First-principles data

## gas-phase reaction Ti(CH3)Cl3 + HCOOH → Ti(HCOO)Cl3 + CH4
ωB97X-D3(BJ) results
Ti–C bond distance (reacting bond, first reactant): 2.01 Å
Mayer bond order in reactant 1 of the Ti–C bond involved in the reaction: 1.20
Hirshfeld stockholder charge of the first reactant's titanium atom: 0.45 e
H–O bond length (reacting bond, second reactant): 0.97 Å
Mayer bond order of the reacting H-O bond in the second reactant: 0.95

## Co [Fm-3m], Ti_Co-C_i pair, supercell, N_sites = 108
r²SCAN results
d(Ti–C) in the lowest-energy structure found: 2.05 Å